Simulation summary

compound	space group	theory	E_form [eV per atom]	experimental value
Li1 O6 Sb1 Y2	#146	DFT-r2SCAN	-2.80	-
Pd3Hg7	Immm	DFT-r2SCAN	-0.15	-
Ge2 Pa2 Si11 Th3 Y2	#6	DFT-r2SCAN	-0.61	-
ordered CsLiSe₀.₅S₀.₅	#11	DFT-HSE06	-1.28	-
In1 O3 Y1	#62	r2SCANh	-2.83	-
ordered Cd₀.₅Zn₀.₅Te₀.₅Se₀.₅	#160	r2SCAN+rVV10	-0.64	-
double perovskite Ba₂YNbO₆	-	DFT-HSE06	-3.21	-
tetragonal Pr₂NiO₄	#139	DFT-r2SCAN	-2.86	-
Ge3 Zr5	#193	DFT-r2SCAN	-0.87	-
BaAg2Se2	I4/mmm	r2SCAN+rVV10	-1.04	-
Ag5 Al5 Be1 Mg1 Te12	#5	HSEsol	-0.49	-
Co4 Sb1 Te7	#156	r2SCAN+rVV10	-0.13	-
MgAl3PTe4	P1	DFT-r2SCAN	-0.69	-
Cr1 Mo7 O48 Rb8 Sb8	#8	DFT-r2SCAN	-1.93	-
Co2 Os1 Sc12 Si2 Sn1	#174	DFT-r2SCAN	-0.40	-
Ni6Au3Ga2	P-1	DFT-r2SCAN	-0.13	-
In1 O9 V3	#15	DFT-r2SCAN	-2.38	-
Mg35Se	P-6m2	DFT-r2SCAN	-0.02	-
Rh1 Sn4	#142	DFT-r2SCAN	-0.20	-
Ag2 Bi2 Ca2 Ge2 H2 O2 S7	#11	r2SCAN+rVV10	-0.94	-
Ga2 N4 Sb3 Ti8	#146	DFT-PBEsol	-1.16	-
Ge1 O2	#206	DFT-r2SCAN	-1.64	Ge1 O2 (phase not stated): formation enthalpy = -580 kJ/mol (298 K)
BaCd3Al2Si2O10F2	C2	DFT-r2SCAN	-2.75	-
Be3 Ca2 F12 O4 S1 Sr2	#81	r2SCAN+rVV10	-3.56	-